First-principles data

At the PET-OMat-S (machine-learned potential) level, MgCd$_{4}$SeTe$_{4}$ in Imm2, #44 (remark: without LO-TO splitting) shows a maximum zone-center phonon frequency (no LO-TO splitting) of 256 cm⁻¹.